crystal & symmetry & system & method & result \\
\hline
AlBP$_{2}$ & R3m & - & GGA-PBE & volume 16.2 Å^3/atom \\
TiSiO$_{4}$ & P2 & shear strain of +3% between the [100] and [001] directions & B3LYP & calculated lowest direct band-gap energy E$_{dir}$ 6.037 eV \\
Zn$_{4}$ZrP$_{2}$As$_{2}$ & P4/mmm & - & rev-vdW-DF2 & mean density of states in a window of roughly ±0.2 eV centred on E$_{F}$ 0.177 states/eV per atom \\
Cu3Fe2CoO6 & C2/m & - & PBE+U & maximum local spin moment 4.220 μ_B \\